Simulation summary

Calculations on trigonal ordered Hf0.5Ti0.5Se2 (P-3m1, No. 164) with PBE+D3(BJ) yield a density of states within about 0.4 eV of the Fermi level of 0.237 states/eV per atom.
Calculations on an Al_Ge center (next to 4 Ge) in tetragonal ordered Ge0.75Sn0.25 (P-4m2, No. 115) (dopant: Al, 8.33%) with DFT-LDA yield a density of states within about 0.4 eV of the Fermi level of 0.205 states/eV per atom.
Calculations on orthorhombic ordered LiFeP0.25As0.75 (Amm2, No. 38) with DFT-LDA yield a density of states within about 0.4 eV of the Fermi level of 0.572 states/eV per atom.
Calculations on a Sb_Ta center in trigonal TaWS2Se2 (P3m1, No. 156) (1 out of 4) with PBE+D3(BJ) yield a density of states within about 0.4 eV of the Fermi level of 0.240 states/eV per atom.
With revPBE, we obtain for substitutional vanadium on the Hf site in tetragonal HfTi2N3 (I4/mmm, No. 139) (1 out of 5) a density of states within about 0.4 eV of the Fermi level of 0.423 states/eV per atom.
Calculations on a neutral Ga_Hf center in hexagonal Hf3Ti2Ga3 (P63/mcm, No. 193) (calculated in a cell of 32 atoms) with r2SCAN meta-GGA yield a density of states within about 0.4 eV of the Fermi level of 0.733 states/eV per atom.
Calculations on trigonal TiMoN2 (P-3m1, No. 164) with WC yield a density of states within about 0.4 eV of the Fermi level of 0.340 states/eV per atom.
With DFT (PBE), we obtain for a freestanding sheet of ZrTaSe4 a density of states within about 0.4 eV of the Fermi level of 0.416 states/eV per atom.
With r2SCAN meta-GGA, we obtain for rhombohedral ordered Hf0.4Zr0.4Ti0.2N (R3m, No. 160) a density of states within about 0.4 eV of the Fermi level of 0.323 states/eV per atom.
With PW91, we obtain for orthorhombic ReCoP (Pnma, No. 62) a density of states within about 0.4 eV of the Fermi level of 0.790 states/eV per atom.
With GFN1-xTB (tight binding), we obtain for a neutral V_Si center (site 3 of 5) in trigonal GeSi5C5Sn (P3m1, No. 156) (calculated in a cell of 36 atoms) a density of states within about 0.4 eV of the Fermi level of 0.229 states/eV per atom.
Calculations on a neutral V_O center in cubic europium monoxide (Fm-3m, No. 225) (calculated in a cell of 32 atoms) with DFT (PBEsol) (remark: doubtful) yield a density of states within about 0.4 eV of the Fermi level of 0.926 states/eV per atom and a spin polarisation near the Fermi level of 73.21 %.
Calculations on a neutral V_Ta center in monoclinic Ta2PdS6 (C2/m, No. 12) (calculated in a cell of 27 atoms) with rev-vdW-DF2 yield a density of states within about 0.4 eV of the Fermi level of 0.228 states/eV per atom.
With r2SCAN meta-GGA, we obtain for hexagonal Ti6BGaSi (P-6, No. 174) (remark: doubtful) a density of states within about 0.4 eV of the Fermi level of 0.801 states/eV per atom.
Calculations on a neutral V_Mo center (site 2 of 2) in delta-molybdenum mononitride (P63mc, No. 186) (calculated in a cell of 32 atoms) with vdW-DF-C09 yield a density of states within about 0.4 eV of the Fermi level of 0.445 states/eV per atom.
Calculations on orthorhombic ordered NbAs0.5P0.5 (Imm2, No. 44) with DFT (PBEsol) yield a density of states within about 0.4 eV of the Fermi level of 0.274 states/eV per atom.
With DFT (PBE), we obtain for a Zr_Ti center in orthorhombic Ti2CuAl (Cmmm, No. 65) (dopant: Zr, 25%) a density of states within about 0.4 eV of the Fermi level of 0.915 states/eV per atom.
With DFT (PBEsol), we obtain for Fe substituting for Ru in IrRu (R-3m) (1 in 16) a density of states within about 0.4 eV of the Fermi level of 0.949 states/eV per atom, a spin polarisation near the Fermi level of 0.24 %, a net spin moment of the cell of 1.907 μB and a largest spin moment on one atom of 2.093 μB.
With DFT (PBEsol), we obtain for a neutral V_Sb center in trigonal NiCuSb2 (P-3m1, No. 164) (calculated in a cell of 36 atoms) a density of states within about 0.4 eV of the Fermi level of 0.415 states/eV per atom.
With r2SCAN meta-GGA, we obtain for a Si_N center in hexagonal actinium nitride (P63mc, No. 186) (dopant: Si, 8.33%) (remark: doubtful: a missing or small moment may come from starting with too little spin, or none) a density of states within about 0.4 eV of the Fermi level of 0.394 states/eV per atom.
Calculations on a neutral In-on-Pt antisite in LaPt4In (F-43m) (24-atom cell) with DFT (PBE) yield a density of states within about 0.4 eV of the Fermi level of 0.476 states/eV per atom.
With DFT (PBE), we obtain for a N_C center (site 2 of 2) in rhombohedral Hf5Al2C3 (R-3m, No. 166) (1 out of 9) a density of states within about 0.4 eV of the Fermi level of 0.285 states/eV per atom.
Calculations on hcp aluminum with MS2 yield a density of states within about 0.4 eV of the Fermi level of 0.405 states/eV per atom.
Calculations on a Co_Fe center in tetragonal FeNi2 (I4/mmm, No. 139) (dopant: Co, 20%) with DFT (PBEsol) yield a density of states within about 0.4 eV of the Fermi level of 1.014 states/eV per atom, a spin polarisation near the Fermi level of -46.13 %, a net spin moment of the cell of 17.89 μB and a largest spin moment on one atom of 2.578 μB.